DFT results

* Si(110) surface with all other sites capped by H, band of the bend of SiH bonded to two Cl and Si (the lower in wavenumber of 2 such; one mode per cell) at the reacting site after the step SiHCl3(g) → SiHCl2* + Cl* (at two bonded surface atoms (bare Si and bare Si)), 1.3 nm² cell: PBEsol (remark: not checked against measurements; the product may have lower forms) infrared intensity (per cell, field normal to the surface) 48 km/mol
* hydroxylated α-cristobalite SiO2(101) (single silanols, 4.9 OH/nm²), band of the bend of OH bonded to Si (mixed with the Si-O stretch of OH bonded to Si; 3 modes per cell) at the reacting site after the step O-H* + HfBr4 → O-HfBr3* + HBr, 1.6 nm² cell: PBEsol (remark: not checked against measurements; the product may have lower forms; less sure, as it couples to atoms that were held; rough, from few k-points) infrared intensity (per cell, summed over both in-plane directions) 630 km/mol